Compound; Symmetry; Functional; Smallest centre-to-centre separation of a waveguide pair at λ = 1550 nm [nm]
CuAlGeS₄; I-4, No. 82; MPB, on r2SCAN with the gap of HSE06; 1711
MgAl₂SiN₄; Pmn2₁, No. 31; MPB, on r2SCAN with the gap of HSE06; 2521
AgZn₂GaSe₄; I-42m, No. 121; MPB, on r2SCAN with the gap of HSE06; 1527
CuAlSnS4; Imma; MPB, on r2SCAN with the gap of HSE06; 1350
Mg₂ZnN₂; I4/mmm, No. 139; MPB, on r2SCAN with the gap of HSE06; 1548
AgHgSF; Pmma, No. 51; MPB, on r2SCAN with the gap of HSE06; 1781
AlSiTe; R-3m, No. 166; MPB, on r2SCAN with the gap of HSE06; 1263
Cu2MgGeSe4; I-42m; MPB, on r2SCAN with the gap of HSE06; 1241